DFT results

crystal & space group & system & theory & remark & result \\
\hline
tetragonal LaPtGe & I4$_{1}$md, #109 & r²SCAN geometry & HSE06 + Boltzmann transport with a constant mean free path & the same calculation in r2SCAN missed its lab check & 295 K Hall concentration (unsigned, from the mean Hall coefficient) 2.69 ×10²² cm⁻³; Hall mobility at 295 K normalized to a 1 nm mean free path 1.06 cm²/Vs \\
short-circuited Ru(0001)/Hf$_{0.5}$Zr$_{0.5}$O$_{2}$(111)/Ru(0001) capacitor with a polar Pca2_1 film & - & 6 cation planes thick, ordered alloy, hcp Ru strained to fit the film, abrupt single-domain model, polarization counted from cubic fluorite, with Ta in place of all the outermost cations and 1/2 O added for each outermost cation at its top interface, polarized toward the top interface & r2SCAN+rVV10 & not checked against measurements; the film became distorted at an interface & out-of-plane polarization ratio P$_{mid}$-film/P$_{bulk}$ 79 % \\
single P dopant replacing a host atom 0.7 Å under the Ru(10-10) surface & - & relaxed P position: off-site & rev-vdW-DF2 & - & height h of P above the top atoms of the bare surface 0.35 Å; off-center displacement of P 1.04 Å; shortest P–Ru distance 2.46 Å; net Bader charge of P -0.27 e; largest shift in a host atom's position 0.11 Å \\
an isolated pair of neutral Be and Tl atoms & - & lowest electronic state found, spin-unrestricted & scalar-relativistic PBE0 & unlike r2SCAN's & excess of α over β electrons at an interatomic distance of 1.8 Å 1 \\
Zn-doped Σ9 (114)[1-10] symmetric tilt grain boundary in bcc Mo & - & replacing Mo at the most open boundary site, coverage of one solute atom per 0.84 nm² & DFT-r2SCAN & this method missed its lab check & dopant or impurity segregation energy, bulk Mo substitutional site as zero (negative if trapped) -0.42 eV \\
sulfur–tin neutral-atom pair in isolation & - & lowest state found, impact parameter b = 0, vs. E$_{cm}$ & scalar-relativistic r2SCAN & not checked against measurements & classical turning point at 1000 eV 0.572 Å; classical turning point at 3000 eV 0.3862 Å \\
a-InGaZnO$_{4}$ at a low density of 4.75 g/cm³ & - & Zn atom (bonded to 4 O; 2.74 Å from the defect) at interstitial H (charge +1; as a hydroxyl; nearest metals Zn at 2.4 Å, Ga at 2.5 Å, Zn at 2.7 Å, Zn at 3.3 Å and Zn at 3.3 Å) & HSE06 on r2SCAN geometries & such values missed their lab check; a learned potential made the glass; includes a lasting rearrangement of the glass & ⁶⁷Zn quadrupolar coupling constant C_Q 25.6 MHz \\
gaseous Zn(OiPr) & - & name: isopropoxozinc & ωB97M-V//ωB97X-D3(BJ) & not checked against measurements; the ion is at best metastable & adiabatic ionization potential 8.06 eV \\
bare Rh(111) & - & O atom (bonded to 3 Rh of the surface) of reacted O3 (split into O (on Rh) and O2 (on Rh)), coverage 1.01 per nm² & r2SCAN on r2SCAN+rVV10 geometries & other products may be lower & Bader atomic charge q(O) in the electronic ground state -0.74 e; final-state Bader charge of O, including the core-hole charge -0.61 e; gain in QTAIM electron population of the adsorbate due to the core hole (exaggerates the charge transfer) 0.88 \\
ZrSiO4 & I41/amd & Y on Zr's site, in its lowest form at each charge & DFT-HSE06 & not checked against measurements & V$_{rel}$ (q = 0) 9.5 Å³ \\
vacant Pd site on the Pd-terminated (10-11) facet of Pd$_{2}$Si (structure type Fe$_{2}$P) & - & bulk-terminated, minimum-surface-energy termination & DFT-r2SCAN & not checked against measurements; a lower path may exist; the crystal distorts easily, so it may depend on the cell; the path runs obliquely to this direction & TS imaginary frequency, magnitude, across [010] 1.5 THz \\
180° (010) wall between ferroelectric domains of Pca21 orthorhombic Hf$_{0.5}$Zr$_{0.5}$O$_{2}$ & - & with the tetragonal pattern kept and the polar layers shifted by half a cell, cations ordered in planes that alternate along c & r2SCAN+rVV10 & not checked against measurements & domain-wall energy 338.9 mJ/m²; areal energy barrier for the whole domain wall to move by one step, oxygen not leaving its cation tetrahedron 94.2 mJ/m²; threshold electric field for barrierless motion of the entire domain wall at 0 K (O stays in its cation tetrahedron) 4.4 MV/cm; ΔP across the domain wall with O confined to its cation tetrahedron 107.8 μC/cm2; expansion perpendicular to the domain wall 8 pm \\
tetragonal Y$_{3}$Ni$_{4}$B$_{4}$C$_{3}$ & I4/mmm, #139 & r²SCAN geometry & DFT-PBEsol & - & average Fermi velocity 4.12 ×10⁵ m/s \\
amorphous oxide with a metal composition of In:Ga:Zn = 1:3:2 & - & Ga atom (neighbours O at 1.85, 1.85, 1.87 and 2.00 Å; nearest metal Ga at 2.91 Å), melt-quench model no. 2, without defects & HSE06 ΔSCF on r2SCAN geometries & not checked against measurements; a learned potential made the glass & Ga 2p core-level binding energy shift relative to the Ga average in the defect-free film -0.15 eV \\
t-WSi$_{2}$(110)/Si-terminated 3C-SiC(111) coincidence interface containing interstitial O & - & one solute atom per 0.71 nm², with SiC strained -1.7% and -2.5% to fit a 4:9 surface-cell match at 0.2° rotation & DFT-r2SCAN & not checked against measurements; an idealized interface, with no sites tried inside the SiC & interstitial segregation energy from bulk WSi$_{2}$ at the lowest-energy segregation site (negative if exothermic) -4.81 eV \\
gaseous Sc(OMe)2 & - & name: dimethoxoscandium & binary-encounter-Bethe (BEB) theory on Hartree-Fock orbitals with an ωB97M-V threshold & not checked against measurements; Hartree-Fock's electronic state may differ from DFT's & electron-impact total ionization cross section (TICS) at 50 eV 11.9 Å²; electron-impact total ionization cross section (TICS) at 70 eV 12.7 Å²; electron-impact total ionization cross section (TICS) at 100 eV 12.4 Å²; electron-impact total ionization cross section (TICS) at 200 eV 10.1 Å²; electron-impact total ionization cross section (TICS) at 500 eV 6.07 Å²; electron-impact total ionization cross section (TICS) at 1000 eV 3.71 Å² \\
OH-terminated α-quartz SiO$_{2}$(0001) with 9.7 OH nm⁻² as geminal silanols & - & C atom (in CF2; bonded to 2 F, and to O and Si of the surface) of reacted CF2 (turned into CHF2O (with OH from the slab, on Si)), adsorbed at a surface density of 0.70 × 10¹⁴ per cm² & HSE06 ΔSCF on r2SCAN+rVV10 geometries & not checked against measurements; other products may be lower & C 1s binding energy shift relative to C bonded to 2 F in gas-phase CF$_{2}$ -2.36 eV \\
bare TiN(100) surface relative to an amorphous Si$_{3}$N$_{4}$ surface with NH$_{2}$ and NH densities of 4.3 and 4.3 nm⁻² & - & initial uptake of RuO4 after the inhibitor butylamine (100 Pa; a full layer wherever it stays), precursor pressure of 10 Pa & transition-state theory on rev-vdW-DF2//r2SCAN+rVV10 (no better than guessing on published processes) & this method missed its lab check on sticking probabilities; first steps on ideal surfaces, not a film's selectivity; one patch of a glass that a learned potential made; the limits are for a further step that takes 1 s or no time; the slab has a lower form; this approach missed its lab check on selectivity; uptake on Si3N4 may be too low; uptake on TiN(100) is rough & lower limit of the base-10 logarithm of the rate of uptake on TiN(100) relative to that on Si$_{3}$N$_{4}$ at 350 °C 7.8; upper limit of the base-10 logarithm of the uptake rate on TiN(100) relative to Si$_{3}$N$_{4}$ at 350 °C 10.1 \\
zinc-blende GaAs & F-43m & B on As's site, charge -2, no free-carrier scattering, 1e20 defects/cm³ & r2SCAN + T-matrix and Boltzmann transport & this method missed its lab check on dopants that give free carriers; the defect's scattering is probably a little low & relative lowering of the 300 K lattice thermal conductivity 26 %; 1/κ$_{defective}$ − 1/κ$_{pristine}$ at 300 K 8.2 m K/kW \\
gas-phase dissociative electron attachment e⁻ + SiEt → Si⁻ + C2H5 & - & - & CCSD(T)//ωB97X-D3(BJ) & not checked against measurements & 0 K thermochemical threshold energy 1.37 eV \\
dangling bond of Si3≡C• type near the Al$_{2}$O$_{3}$/4H-SiC(0001) interface & - & 0.9 Å into the 4H-SiC from interface 2, the C face, (000-1), of 4H-SiC against Al2O3, total charge +1, reaction: among the atoms of C-H + H in a bond of the channel, a step that breaks C-Si, C-H and Al-H and forms C-H and C-Al & DFT-r2SCAN & one path at one site in one model; the reactants have a lower arrangement; the same calculation in HSE06 missed its lab check & energy of the initial state relative to the neutral dangling bond alone, H2 in the gas and a hole at the valence edge of 4H-SiC -2.04 eV \\
5-atom aluminum cluster supported on hydroxylated α-Al$_{2}$O$_{3}$(0001) bearing 15.3 bridging OH per square nanometre & - & lowest-energy 3D or upright configuration & r2SCAN+rVV10 & - & r$_{min}$(Al-Al) within the cluster 2.55 Å; shortest interatomic distance to O in the surface 1.93 Å; q$_{B}$(cluster) 0.41 e; net spin magnetization of the cluster by Hirshfeld partitioning 1.0 Bohr magnetons; cluster adhesion energy referenced to the unrelaxed gas-phase cluster in its supported shape (positive means bound) 3.65 eV \\
polar o-HfO$_{2}$ with 3.12% of the cations replaced by Ba and 1.56% of the O sites left vacant as compensation & - & (111)-oriented film, ε = -3% (biaxial), one Hf$_{31}$BaO$_{63}$ special quasirandom structure, monodomain, x1 along the long cell axis, x3 along P referenced to fluorite & DFT-PBEsol & not checked against measurements & stiffness coefficient C11 427 GPa; stiffness coefficient C22 375 GPa; stiffness coefficient C33 355 GPa; stiffness coefficient C23 126 GPa; stiffness coefficient C13 139 GPa; stiffness coefficient C12 177 GPa \\
clean RuAl(110) with adsorbed CO$_{2}$ & - & adsorbed without dissociation, 1.00/nm² & r2SCAN+rVV10 & - & adsorbate charge state from Bader charge analysis (net charge, electron gain negative) -0.67 e; change in work function on adsorption (ΔΦ) 0.45 eV \\
reaction Mo((CH3)3CN)2(NH3)* → Mo((CH3)3CN)(NH3)* + (CH3)3CN* on Mo/N-terminated β-Mo2N(001) & - & - & optB88-vdW//rev-vdW-DF2 & the same calculation in rev-vdW-DF2 missed its lab check; the program warned about an electronic state & forward barrier E$_{a}$,fwd, referenced to the adsorbed reactant 1.38 eV \\
MgCp2 adsorbed on fluorinated monoclinic ZrO2(-111), with 18.0 F per nm² & - & adsorbed without dissociation, 0.75/nm² & r2SCAN+rVV10 & not checked against measurements; partly dissociated, with a bond stretched by over 18%; the surface is metastable, as it has a lower form; a bond of the surface opens & binding energy to the surface (negative if bound) -0.99 eV \\
gas-phase dissociative electron attachment e⁻ + Co(tBu-dad) → Co⁻ + tBu-dad & - & tBu-dad: 1,4-di-tert-butyl-1,4-diazabutadiene & PBE0-D3(BJ)//ωB97X-D3(BJ) & not checked against measurements; a ground state's spin is unsure & 0 K thermochemical threshold energy 1.23 eV \\
adsorbed NH on the Al-terminated (001) surface of θ-CuAl$_{2}$ & - & 1.46 nm² surface supercell & RPBE//rev-vdW-DF2 & not checked against measurements; lies above a mixture of thinner and denser layers in rev-vdW-DF2 & average formation energy per adsorbate at a coverage of 6.2 nm⁻², relative to gas-phase NH$_{3}$ and H$_{2}$ -0.96 eV; average formation energy per adsorbate at a coverage of 8.2 nm⁻², relative to gas-phase NH$_{3}$ and H$_{2}$ -0.72 eV \\
amorphous In-Ga-Zn oxide (In:Ga:Zn = 1:1:2) & - & O atom (neighbours Zn at 1.94 Å (which has 4 O), Zn at 1.97 Å (4 O), Zn at 1.99 Å (4 O), In at 2.25 Å (6 O)), defect-free, quenched sample 3, 1 eV broadening, energy scale calibrated to ZnO's measured peak & r2SCAN with a full core hole & such values missed their lab check; a learned potential made the glass & O K-edge absorption threshold (taken at a cross-section of 0.25 Mb) 532.08 eV; centroid energy of the O K-edge absorption spectrum between 528 and 548 eV 538.66 eV; photon energy of the 1st of 3 absorption maxima at the oxygen K edge 535.0 eV; O K-edge photoabsorption peak location (no. 2 of 3) 537.2 eV; energy of the 3rd of 3 absorption maxima at the oxygen K edge 545.7 eV \\
C substituting for one Mo atom at a depth of 4.1 Å in Si-terminated Mo$_{3}$Si(110) & - & relaxed C position: off-site & rev-vdW-DF2 & this method missed its lab check on pure metals & ΔE$_{f}$(C_Mo) vs. CH$_{4}$(g) − 2 H$_{2}$(g) and solid Mo 4.04 eV \\
an isolated pair of neutral Mn and Ta atoms & - & lowest electronic state found, relative to the separate atoms & scalar-relativistic ωB97M-V & not checked against measurements & interatomic potential at 0.7 Å 663.1 eV; interatomic potential at 0.8 Å 366.8 eV; interatomic potential at 0.9 Å 207.7 eV \\
F-terminated m-HfO$_{2}$(-111) (18.3 F nm⁻²) & - & surface Hf atom (bonded to 4 O and 4 F; 2.7 Å below the adsorbate-free surface's top heavy atom; one of 3 alike) beside intact adsorbed aniline, adsorbed at a surface density of 0.76 × 10¹⁴ per cm² & r2SCAN+rVV10 & the surface is metastable, as it has a lower form; a bond of the surface opens & Hf-O bond length (min) 2.00 Å; length of the longest hafnium–oxygen bond 2.16 Å; Hf-F bond length (min) 2.05 Å; length of the longest hafnium–fluorine bond 2.45 Å \\